Computed values

## BaIr2Sb2 (P2_1/m)
r²SCAN results
shortest Ir–Sb bond length: 2.66 angstrom
shortest Ba–Ir bond length: 3.21 angstrom

## KMnP (P4/nmm)
r²SCAN+rVV10 results
shortest Mn–P bond length: 2.49 angstrom
shortest K–P bond length: 3.26 angstrom

## InAl2Cl8 (C2/m)
r²SCAN+rVV10 results
shortest Al–Cl bond length: 2.10 angstrom
shortest In–Cl bond length: 2.76 angstrom

## Sr10In2N3 (C2/m)
r²SCAN+rVV10 results
shortest Sr–N bond length: 2.52 angstrom
shortest Sr–In bond length: 3.60 angstrom

## Pu2MnH6 (Fm-3m)
r²SCAN results
shortest Mn–H bond length: 1.68 angstrom
shortest Pu–H bond length: 2.52 angstrom

## TlZnGaBr4 (P2_1/m)
r²SCAN+rVV10 results
shortest Zn–Br bond length: 2.40 angstrom
shortest Ga–Br bond length: 3.01 angstrom
shortest Tl–Br bond length: 3.28 angstrom

## TiMoIr6 (P-6m2)
r²SCAN results
Ir–Ir nearest-neighbor distance: 2.70 angstrom
shortest Mo–Ir bond length: 2.71 angstrom
shortest Ti–Ir bond length: 2.72 angstrom

## BiCuPdS3 (P212121)
r²SCAN results
shortest Cu–S bond length: 2.27 angstrom
shortest Pd–S bond length: 2.34 angstrom
shortest Bi–S bond length: 2.64 angstrom

## Sc4Sb2PSe (P2/m)
r²SCAN results
shortest Sc–P bond length: 2.69 angstrom
shortest Sc–Se bond length: 2.78 angstrom
shortest Sc–Sb bond length: 2.86 angstrom

## Rb2Tl2PdO6 (C2/m)
r²SCAN results
shortest Pd–O bond length: 2.02 angstrom
shortest Tl–O bond length: 2.30 angstrom
shortest Rb–O bond length: 2.82 angstrom

## Pd5AuIn2 (Pbam)
r²SCAN results
shortest Pd–In bond length: 2.78 angstrom
shortest Pd–Au bond length: 2.80 angstrom

## Ti2Fe3Al (P6_3/mmc)
r²SCAN results
Fe–Fe nearest-neighbor distance: 2.35 angstrom
shortest Fe–Al bond length: 2.46 angstrom
shortest Ti–Fe bond length: 2.84 angstrom

## L10 MnPd (P4/mmm)
r²SCAN results
shortest Mn–Pd bond length: 2.71 angstrom

## Mn2Pu3N6 (I4/mmm)
r²SCAN results
shortest Mn–N bond length: 1.86 angstrom
shortest Pu–N bond length: 2.28 angstrom

## Y2MgAu4Si3 (P-4m2)
r²SCAN results
shortest Au–Si bond length: 2.39 angstrom
shortest Mg–Au bond length: 2.62 angstrom
shortest Y–Si bond length: 3.12 angstrom

## PbInGaF6 (P312)
r²SCAN results
shortest Ga–F bond length: 1.91 angstrom
shortest Pb–F bond length: 2.45 angstrom
shortest In–F bond length: 2.77 angstrom

## Ag4Co2F9 (C2/c)
r²SCAN+U results
shortest Co–F bond length: 1.95 angstrom
shortest Ag–F bond length: 2.30 angstrom

## GaV2O5 (P-1)
r²SCAN+U results
shortest V–O bond length: 1.75 angstrom
shortest Ga–O bond length: 1.80 angstrom

## Ta4GaC2As (P-6m2)
r²SCAN results
shortest Ta–C bond length: 2.19 angstrom
shortest Ta–As bond length: 2.64 angstrom
shortest Ta–Ga bond length: 2.79 angstrom

## HfZrTiRh (Imm2)
r²SCAN results
shortest Ti–Rh bond length: 2.76 angstrom
shortest Hf–Rh bond length: 2.82 angstrom
shortest Zr–Ti bond length: 2.84 angstrom

## CuIn4 (I4/mmm)
r²SCAN results
shortest Cu–In bond length: 2.72 angstrom

## RbHoSnBr6 (P312)
r²SCAN+rVV10 results
shortest Ho–Br bond length: 2.78 angstrom
shortest Sn–Br bond length: 2.96 angstrom
shortest Rb–Br bond length: 3.37 angstrom

## LaCoCuP2 (I-4m2)
r²SCAN results
shortest Co–P bond length: 2.31 angstrom
shortest Cu–P bond length: 2.31 angstrom
shortest La–P bond length: 3.13 angstrom

## TlRhVCl6 (P312)
r²SCAN+U+rVV10 results
shortest Rh–Cl bond length: 2.36 angstrom
shortest V–Cl bond length: 2.47 angstrom
shortest Tl–Cl bond length: 3.13 angstrom